{"formula": "NiNbO4", "sg": "P2/c", "case": "lattice fixed to that of FeNbO4", "xc": "r²SCAN", "net magnetization [μ_B/atom]": 0.2}